According to PBEsol, ordered Rb<sub>0.5</sub>K<sub>0.5</sub>CdAs (#164) has an average volume per atom of 30.4 Å3/atom. At the r²SCAN level, Cu2ZnIn2Se2S3 (Cm) shows an average volume per atom of 22.1 Å3/atom. At the vdW-DF3-opt1 level, N (#71) (at 6 gigapascals) shows an average volume per atom of 13.0 Å3/atom. At the r²SCAN+rVV10+SOC level, TaVSn2 (I4mm) (at 1 GPa) shows an average volume per atom of 20.3 Å3/atom. At the vdW-DF-cx level, K<sub>3</sub>P (#194) shows an average volume per atom of 34.7 Å3/atom. At the HSE06 level, ordered Hg<sub>0.25</sub>Mg<sub>0.75</sub>Se<sub>0.25</sub>Te<sub>0.75</sub> (#38) shows an average volume per atom of 32.2 Å3/atom. According to HSE06, AgCu<sub>2</sub>W (#123) has an average volume per atom of 14.3 Å3/atom. At the rMS-RPBEl level, gamma-Ge<sub>3</sub>N<sub>4</sub> (uniaxially strained by -2% along [001]) shows an average volume per atom of 10.0 Å3/atom.